Computed values

substrate-free Hf₀.₅Zr₀.₅O₂ film 6 cation layers thick, cut parallel to the (010) plane of the monoclinic P21/c crystal, Hf/Zr alternating plane by plane, after adsorption of 1 HCl per side per 27 Å² cell by r²SCAN+rVV10 (remark: not checked against measurements; sensitive to the arrangement of H) -> mean bond length of OH bound to 2 cations (at the face with the higher vacuum level) 2.14 Å, mean Bader charge of OH bound to 2 cations (at the face with the higher vacuum level) -0.67 e
reaction Al(EtCp)Cl2* → Al(EtCp)Cl* + Cl* on Al-terminated RuAl(100) by harmonic transition-state theory on r²SCAN+rVV10//rev-vdW-DF2 (remark: the same calculation in rev-vdW-DF2 missed its lab check on barriers; the saddle has no imaginary mode on a rigid slab) -> log10 of the forward rate constant in s⁻¹ (200 °C) 9.6, log10 of the forward rate constant in s⁻¹ (300 °C) 10.3, log10 of the forward rate constant in s⁻¹ (400 °C) 10.8, log10 of the backward rate constant in s⁻¹ (300 °C, per site at unit coverages) 12.2, log10 of the reaction probability per collision from the gas (300 °C) 0.0
Hf substituting for Ga at the 180° domain wall on (213̄0) in wurtzite GaN, IDB* domain wall, kink-to-kink distance 2½ cells, step carried by the kinks already present, charge state q = +1, planar defect density of 1 per 87 Å² of wall by PBEsol on r²SCAN+rVV10 geometries (remark: not checked against measurements) -> barrier for the same area of wall without the defect 1.095 eV
dried amorphous SiO2, with strained, exposed Si and 1.4 free OH per nm², reaction O-H* + HfCl4 → O-HfCl3* + HCl (first ligand exchange), 1.45 nm² supercell by RPBE//r²SCAN+rVV10 (remark: not checked against measurements; one patch of a glass that a learned potential made) -> adsorption energy before reaction (negative if bound) 0.16 eV, reaction energy (from the separated reactants to the separated products) 0.26 eV, reaction energy (from the separated reactants to the adsorbed products, before desorption) 0.31 eV, desorption energy of the gaseous product -0.06 eV
amorphous In-Ga-O with In:Ga = 2:1, O atom (bonded to 3 Ga; 3.65 Å from the defect) at an O vacancy (charge +2; the missing O was bonded to 3 In and 1 Ga; nearest metals In at 2.1 Å, Ga at 2.1 Å, In at 2.4 Å, In at 2.7 Å and Ga at 3.1 Å) by r²SCAN (remark: not checked against measurements; a learned potential made the glass; without the cell's charged background, about 0.2 eV higher per unit of positive charge; with the core hole its sign may differ) -> initial-state O 1s binding-energy shift (relative to its element's mean in the defect-free film) 0.70 eV, initial-state O 1s binding-energy shift (relative to the same atom without the defect) 0.04 eV
CH₃N(CH₃)CH₂CH(CH₂)O(a) → CH₃N(CH₃)CH₂CHCH₂(a) + O(a) on the Al-terminated (001) face of θ-CuAl₂ by harmonic transition-state theory on rev-vdW-DF2 (remark: this method missed its lab check on barriers) -> log10 of the backward rate constant in s⁻¹ (300 °C, per site at unit coverages) 0.1
reaction Ru(tmm)(CO)3(g) → Ru(s) + 4 C(s) + 3/2 CO2(g) + 3/2 CH4(g), tmm: trimethylenemethane by rev-vdW-DF2 (remark: this method missed its lab check, putting depositions too far uphill) -> electronic reaction energy -3.36 eV, reaction free energy with each gas at 1 bar (200 °C) -4.34 eV, reaction free energy with each gas at 1 bar (300 °C) -4.53 eV, reaction free energy with each gas at 1 bar (400 °C) -4.72 eV
gaseous Bi(OH)2, name: dihydroxobismuth by binary-encounter-Bethe (BEB) theory on Hartree-Fock orbitals with an ωB97M-V threshold (remark: not checked against measurements) -> total electron-impact ionization cross section at 50 eV 7.28 Å², total electron-impact ionization cross section at 70 eV 7.73 Å², total electron-impact ionization cross section at 100 eV 7.58 Å², total electron-impact ionization cross section at 200 eV 6.11 Å², total electron-impact ionization cross section at 500 eV 3.65 Å², total electron-impact ionization cross section at 1000 eV 2.23 Å²
TiO₂:La (α-PbO₂ structure, 2 La_Ti and 1 V_O in the 16-f.u. cell), most stable configuration found, fully relaxed cell by LDA (remark: the same calculation in r2SCAN+rVV10 missed its lab check; the rutile cell is partly reconstructed; the rutile cell can't hold a distortion that may lower it; the α-PbO2-type cell is partly reconstructed; these methods wrongly put other TiO2 phases below rutile; the α-PbO2-type cell's phonons weren't tested) -> energy relative to the rutile phase -140.1 meV per formula unit
surface step CH₂C(O)CHCHCHCH* + O* → CH₂C(O)CHCCHCH* + OH* on the (111) face of rhodium by r²SCAN+rVV10//rev-vdW-DF2 (remark: not checked against measurements; the slab's lower magnetic state isn't used) -> reaction energy (each species adsorbed separately) 0.10 eV
polar orthorhombic HfO₂ doped with 6.25% Al (cation-site basis) with both compensating (1.56%) and uncompensated (1.56%) vacancies on the O sites, unstressed, one Hf₃₀Al₂O₆₂ SQS, uniform polarization inversion, polar → tetragonal → reversed polar by LDA (remark: not checked against measurements; the tetragonal structure is distorted) -> switching barrier 80.7 meV per formula unit, energy of the reversed state relative to the start, with the dopants left in place 56.7 meV per formula unit, spontaneous polarization (half the charge switched along c) 54.7 μC/cm²
amorphous InGaZnO4 of low density (4.75 g/cm³), Ga atom (bonded to 4 O at 1.83 to 1.93 Å), defect-free, quenched sample 2 by r²SCAN (remark: such values missed their lab check; a learned potential made the glass) -> quadrupole coupling C_Q of ⁷¹Ga 23.7 MHz, field-gradient asymmetry η 0.50
phosphorus–osmium neutral-atom pair in isolation, lowest-energy electronic solution found, vs. two non-interacting atoms by scalar-relativistic r²SCAN (remark: not checked against measurements) -> interaction energy (0.25 Å apart) 10550.1 eV, interaction energy (0.3 Å apart) 6731.3 eV, interaction energy (0.35 Å apart) 4512.0 eV, interaction energy (0.4 Å apart) 3133.6 eV, interaction energy (0.45 Å apart) 2218.7 eV, interaction energy (0.5 Å apart) 1596.8 eV
clean Cu(111), tricarbonyl(trimethylenemethane)ruthenium adsorbed on a full inhibitor layer of ethanol (bound by EtOH → C2H5O* + ½ H2; 4.7 per nm²), 1.48 nm² slab cell, gas phase at 10 Pa by transition-state theory on r²SCAN+rVV10 (remark: not checked against measurements; with estimated vibrations) -> log10 of the equilibrium fractional coverage by the intact molecule, ignoring reactions (250 °C) -10.7
orthorhombic ZrO₂ (Pca21, No. 29) with 12.5% of its cations replaced by Y, one (001) cation plane being filled before the adjacent one is started, and 3.12% of its O sites left vacant to balance the charge, no external stress, supercell composition Zr₂₈Y₄O₆₂ by GGA-PBEsol (remark: the polar phase is strongly distorted; linear only in small fields) -> mean static permittivity (at fixed strain) 33.4, static permittivity along the long axis a (at fixed strain) 23.9, static permittivity along b (at fixed strain) 31.1, static permittivity along the polar axis c (at fixed strain) 45.1
non-polar orthorhombic Hf₀.₅Zr₀.₅O₂ (space group Pbcn) co-doped with 3.12 cat.% Gd and 3.12 cat.% Ta, stress-free, Hf₁₅Zr₁₅GdTaO₆₄ SQS supercell, one configuration by r²SCAN+rVV10 -> effective coordination number of Gd 5.9, mean bond length of Gd 2.267 Å, effective coordination number of Hf 5.8, mean bond length of Hf 2.081 Å, effective coordination number of Zr 5.8, mean bond length of Zr 2.095 Å
gas-phase DEA pathway of MoBr(CO) with MoBr⁻ as the ionic fragment and CO as the neutral fragment by r²SCAN-D4//ωB97X-D3(BJ) (remark: not checked against measurements) -> thermochemical threshold energy at 0 K 0.34 eV
ZnO [P63mc], I1 stacking fault on (0001), under 2% tensile biaxial strain in the plane, repeated every 48 Å by HSE06 on r²SCAN geometries (remark: not checked against measurements) -> calculated band gap narrowing 0.048 eV, valence band edge relative to the perfect crystal's 0.029 eV, conduction band edge relative to the perfect crystal's -0.019 eV, calculated band gap without the fault 2.545 eV
Al [Fm3̄m], complex of substitutional Ru_Al with off-centre F_Al, 3.37 Å pair in a 108-site cell, parent sites 3.99 Å apart, 2 host atoms common to both first shells, F–Al coordination number 3 by PBEsol on rescaled r²SCAN geometries (remark: the same calculation in r2SCAN missed its lab check on indium's pairs in Cu and Ag; takes r2SCAN's k-mesh correction, which is too large for this functional; may include binding to the vacancy beside F; may not be converged with the k-mesh) -> binding energy (positive if they attract) 0.195 eV
elementary step MoO(NH₃)Cl₃* → MoO(NH₃)Cl₂* + Cl* on β-Mo₂N(001) (Mo/N termination) by rev-vdW-DF2 -> Mo-Cl distance in the transition state (breaking bond) 2.96 Å, magnitude of the transition state's imaginary frequency (rigid slab) 113 cm-1, net Bader charge on the adsorbate in the transition state -1.40 e, zero-point correction to the forward barrier -0.02 eV
bare anatase TiO2(101), recoil ejection of O from the surface, primary knock-on atom O, 0.64 Å deeper than the outermost atom, 3 O–Ti bonds to the slab, directed along the normal toward vacuum, 1.16 nm² cell, 0 K by r²SCAN -> mean length of its O-Ti bonds to the surface (before the kick) 1.98 Å, Bader charge of the kicked O (before the kick) -1.18 e, mean Bader charge of the Ti bonded to it (before the kick) 2.23 e
β-Si₃N₄ [P6₃/m], point defect Ti_Si, ground-state configuration in each charge state by HSE06 (remark: not checked against measurements) -> lowest principal value of the elastic dipole (positive if it expands the crystal) (charge 0) 7.7 eV, middle principal value of the elastic dipole (positive if it expands the crystal) (charge 0) 11.9 eV, highest principal value of the elastic dipole (positive if it expands the crystal) (charge 0) 14.2 eV
SiMe3F adsorbed on bare Mo(110), coverage 0.89 × 10¹⁴ cm⁻², molecular state by vdW-DF2 (remark: the same calculation in r2SCAN+rVV10 missed its lab check; at best metastable, as a reacted form is lower in r2SCAN+rVV10) -> adsorption energy (negative if bound) -0.47 eV
surface step CH₂CNCH* + O* → CHCNCH* + OH* on the (111) face of iridium by rev-vdW-DF2 (remark: this method missed its lab check) -> activation barrier from the separately adsorbed reactants 1.17 eV